According to r2SCAN, Cd$_{3}$HgS$_{2}$Te$_{2}$ [P3m1, no. 156] has an E$_{f}$ of -0.5 eV/atom. At the HSE06 level, GaAu$_{2}$Sr [R$\bar{3}$m, no. 166] shows a compression modulus of 57 GPa. According to r2SCAN, Hf4CuGa [I422] has an average DOS within approximately ±0.2 eV of the Fermi level of 0.928 states/eV per atom. At the SevenNet-0 (machine-learned potential) level, HgZn$_{2}$Ge$_{3}$As$_{6}$ [C2, no. 5] shows a volume of 25 Å³/atom. At the r2SCAN level, InAu$_{6}$ [P4/mmm, no. 123] shows an average DOS within approximately ±0.2 eV of the Fermi level of 0.311 states/eV per atom. At the HSEsol level, CaZr2TeO8 [Cmmm] (+3% biaxial strain in the (001) plane, other dimensions held) shows a frequency of the lowest Γ-point optical mode (negative values denote imaginary frequencies) of 96.48 cm-1. At the PBEsol level, K$_{2}$GeF$_{2}$Cl$_{4}$ [I4/mmm, no. 139] (remark: without LO-TO splitting) shows a highest optical phonon frequency at Γ of 594 cm-1. At the r2SCAN+rVV10 level, LaCa$_{2}$P$_{2}$ [R$\bar{3}$m, no. 166] shows a theoretical electronic band gap of 0.0 eV. At the PET-OMAD-S (machine-learned potential) level, Al$_{7}$PSb$_{6}$ [I$\bar{4}$m2, no. 119] shows a volume of 28 Å³/atom. According to r2SCAN, MoWSi$_{2}$C$_{4}$ [P3m1, no. 156] (+2% uniaxial strain along [0001]) has a theoretical electronic band gap of 0.0 eV. At the RS-DDH level, rock salt MgSe [Fm$\bar{3}$m, no. 225] (-3% uniaxial strain along [111], other dimensions held) shows a theoretical lowest direct bandgap of 3.612 eV. In the lab, unstrained MgSe (zinc blende, F-43m) shows a band gap of 4.05 eV (300 K). According to PBEsol, CdZn2In2O6 [R3m] (-3% biaxial strain in the (11-20) plane) (remark: doubtful: two programs disagree under PBEsol) has a strain energy per atom of 12.06 meV atom⁻¹. At the PET-OMat-S (machine-learned potential) level, Zn$_{6}$AuAg$_{2}$Hf$_{3}$ [Immm, no. 71] shows an E$_{f}$ of -0.1 eV/atom. At the ωB97X level, ZnSiPBi [I2$_{1}$2$_{1}$2$_{1}$, no. 24] shows a theoretical electronic band gap of 4.5 eV. According to SCAN+rVV10, MoWNbTa [P4mm, no. 99] has a volume of 16 Å³/atom. According to r2SCAN, In$_{2}$AgPSe$_{2}$ [I$\bar{4}$m2, no. 119] (+1% biaxial strain in the (001) plane) has a frequency of the lowest Γ-point optical mode (negative values denote imaginary frequencies) of 30.63 cm-1. According to SevenNet-l3i5 (machine-learned potential), Cu2TlAlSe3S [P1] has a compression modulus of 60 GPa. According to LDA, Au$_{5}$Mn [Cmmm, no. 65] (remark: doubtful: it includes the strain energy of another functional's geometry) has an E$_{f}$ of 0.1 eV/atom. According to PBEsol, ZnBeS$_{2}$ [P$\bar{4}$m2, no. 115] (-1.5% uniaxial strain along [001]) has a frequency of the lowest Γ-point optical mode (negative values denote imaginary frequencies) of 144.9 cm-1, an isotropic average of the lattice thermal conductivity tensor at 300 K of 30.38 W/(m K), a κ$_{L}$ perpendicular to c at 300 K of 34.06 W/(m K), a c-axis phonon thermal conductivity κ$_{ph}$ at T = 300 K of 23.00 W/(m K) and an average lattice thermal conductivity of the isotopically pure crystal at 300 K of 33.84 W/(m K). At the CAM-B3LYP+SOC level, AlSc$_{2}$Y$_{2}$N$_{5}$ [R3m, no. 160] (-2% uniaxial strain along [1-100]) shows a volume of 12 Å³/atom. At the PBEsol level, wurtzite BP (-0.8% uniaxial strain along [11-20]) shows a strain energy per atom of 0.955 meV atom⁻¹ and a longitudinal stress in uniaxial tension (+) or compression (−) of -3.282 GPa. At the DD-RSH-CAM+SOC level, In3GaSe2S2 [R3m] (-1.5% uniaxial strain along [11-20]) shows a theoretical lowest direct bandgap of 1.873 eV. According to r2SCAN, Ba4H4At3Cl [I4mm] has an ε$_{s}$ of 10. According to rVV10, Si$_{2}$Te$_{3}$ [R$\bar{3}$m, no. 166] (on the lattice of Ge2Te3) has a frequency of the lowest Γ-point optical mode (negative values denote imaginary frequencies) of 44.34 cm-1. According to r2SCAN, Zn$_{3}$HfIn$_{2}$ [P4/mmm, no. 123] has a mass per unit volume of 8.782 g cm⁻³, a mean NN distance of 2.905 angstrom, a cell length a of 3.419 angstrom, a lattice parameter c of 9.773 angstrom and an average of the 14 shortest interatomic distances from the In site of 3.123 angstrom. According to r2SCAN+SOC, PdFr$_{2}$H$_{6}$ [Fm$\bar{3}$m, no. 225] (at 4 GPa) has a volume of 18 Å³/atom. According to LC-ωPBE, CdGePAs [I212121] has a theoretical electronic band gap of 5.5 eV. At the r2SCAN level, Rh5Ni [P4/mmm] (-1% uniaxial strain along [001]) shows an average DOS within approximately ±0.2 eV of the Fermi level of 1.319 states/eV per atom, a strain energy per atom of 0.964 meV atom⁻¹ and a longitudinal stress in uniaxial tension (+) or compression (−) of -2.578 GPa. At the TM level, AlGa$_{2}$InP$_{2}$As$_{2}$ [Cm, no. 8] shows an E$_{f}$ of -0.3 eV/atom. According to PET-OMat-S (machine-learned potential), BaPtZn2Si [I4mm] has a volume of 21 Å³/atom. At the PET-OMAD-S (machine-learned potential) level, BeRb$_{2}$Cs$_{2}$P$_{2}$ [R$\bar{3}$m, no. 166] shows a volume of 37 Å³/atom. According to PET-OMAD-S (machine-learned potential), CuYS$_{2}$ [P2/m, no. 10] (remark: without LO-TO splitting) has a highest optical phonon frequency at Γ of 331 cm-1.